First-principles data

B on C's site next to Be on C's site in C (Fd-3m) (charge 0, spin 1/2, about Cs symmetry, nucleus: C with 3 C at 1.49 to 1.54 Å and 1 Be at 1.60 Å, 2.76 Å from the atom with the most spin, mean of 2 alike) was studied in HSE06 (remark: probably depends on the cell's size), where its smallest-magnitude principal value of the ¹³C hyperfine tensor equals 1.43 MHz, its ¹³C hyperfine tensor eigenvalue with the second-largest absolute value equals 2.12 MHz, its largest-magnitude principal value of the ¹³C hyperfine tensor equals 24.6 MHz and its core-polarization contribution to the ¹³C isotropic hyperfine coupling constant equals -8.22 MHz.
The Fᵢ–Ga_Si complex in 4H-silicon carbide (4H polytype, charge -1, spin 1/2, on the hexagonal site of Si, about C1 symmetry, nucleus: C with 4 Si at 1.87 to 1.89 Å, 2.82 Å from the atom with the most spin) was studied in HSE06 (remark: this charge is never the stable one), where its smallest-magnitude principal value of the ¹³C hyperfine tensor equals 17.8 MHz, its ¹³C hyperfine tensor eigenvalue with the second-largest absolute value equals 18.1 MHz, its largest-magnitude principal value of the ¹³C hyperfine tensor equals 35.7 MHz and its core-polarization contribution to the ¹³C isotropic hyperfine coupling constant equals -6.02 MHz.